Calculated properties

LaAg8Sn4 in I4/mcm; r2SCAN; mean atomic volume: 21.6 Å^3/atom
NdMoN3 in No. 33; r2SCAN; mean atomic volume: 12.8 Å^3/atom